DFT results

- orthorhombic WI2F6 [No. 69]: optB86b-vdW net magnetic moment 0.00 μB per atom
- cubic Th4AlP3 [No. 221]: r2SCAN net magnetic moment 0.00 μB per atom
- tetragonal Sm2WSiO8 [No. 82]: r2SCAN (remark: 4f moments left out) net magnetic moment 0.00 μB per atom
- tetragonal LaPdCuSi2 [No. 119]: LDA net magnetic moment 0.00 μB per atom
- SrCuSbF [P4/nmm]: r2SCAN+rVV10 net magnetic moment 0.00 μB per atom
- monoclinic AuHS [No. 12]: r2SCAN+D4 net magnetic moment 0.00 μB per atom
- orthorhombic NdTiNbO6 [No. 19]: r2SCAN (remark: 4f moments left out) net magnetic moment 0.00 μB per atom
- trigonal Cs4MgC16 [No. 164]: r2SCAN net magnetic moment 0.00 μB per atom
- Heusler Co2TaAl: r2SCAN net magnetic moment 0.50 μB per atom [experimental value: saturation moment per atom 0.375 μB (L2_1)]
- 2H-CdI2 [P-3m1]: optB86b-vdW net magnetic moment 0.00 μB per atom
- Pt5GaBi [P4/mmm]: r2SCAN net magnetic moment 0.00 μB per atom
- tetragonal CsRh2Se2 [No. 139]: r2SCAN+rVV10 (remark: the magnetic order is undecided) net magnetic moment 0.24 μB per atom
- NaIn2Te4 [I422]: r2SCAN+rVV10 net magnetic moment 0.00 μB per atom
- orthorhombic LiIn2 [No. 63]: r2SCAN net magnetic moment 0.00 μB per atom
- orthorhombic Li3NbO4 [No. 31]: r2SCAN net magnetic moment 0.00 μB per atom
- orthorhombic RaBaPb2 [No. 38]: r2SCAN net magnetic moment 0.00 μB per atom